DFT results

Formula; Case; Method; Remark; Mean reaction energy per adsorbate for forming the adlayer from Br₂(g), at 6.5 nm⁻² [eV]; Mean reaction energy per adsorbate for forming the adlayer from Br₂(g), at 8.1 nm⁻² [eV]; Mean reaction energy per adsorbate for forming the adlayer from Br₂(g), at 9.7 nm⁻² [eV]
layer of Br adatoms on the Si-terminated (112) surface of tetragonal MoSi₂; periodic surface cell of 1.24 square nanometres; RPBE//rev-vdW-DF2; "not checked against measurements; the surface itself rearranges"; -1.32; -1.08; -0.83